SnS2 in #227 by hybrid DFT (HSE06) => computed E_g (direct) 2.071 eV [experimental value: SnS2 (CdI2 type, P-3m1): smallest direct gap 2.88 eV (single crystal, forbidden direct transitions, optical absorption)]